DFT results

HfZr2Bi in I-4 was studied in r²SCAN, where its nearest neighbours (Hf–Bi) equals 2.94 Å and its nearest neighbours (Zr–Bi) equals 2.98 Å. Zr2PdC in Cmcm was studied in r²SCAN, where its nearest neighbours (Zr–C) equals 2.29 Å and its nearest neighbours (Zr–Pd) equals 2.75 Å. Mg4Zn in I4/m was studied in r²SCAN, where its nearest neighbours (Mg–Zn) equals 2.83 Å. Ca2Rh3IrSi4 in P-4m2 was studied in r²SCAN, where its nearest neighbours (Ir–Si) equals 2.40 Å, its nearest neighbours (Rh–Si) equals 2.40 Å and its nearest neighbours (Ca–Rh) equals 3.14 Å. MnAl in Pnma was studied in r²SCAN, where its nearest neighbours (Mn–Al) equals 2.60 Å. YSc3Zn2 in Pmc21 was studied in r²SCAN, where its nearest neighbours (Sc–Zn) equals 2.70 Å and its nearest neighbours (Y–Zn) equals 2.95 Å. Within r²SCAN, Ba2Pd5Sn3 in Ibam is found to have a nearest neighbours (Pd–Sn) of 2.67 Å and a nearest neighbours (Ba–Pd) of 3.25 Å. Within r²SCAN, Ca3Ag4Al2 in C2/m is found to have a nearest neighbours (Ag–Al) of 2.63 Å and a nearest neighbours (Ca–Ag) of 3.06 Å.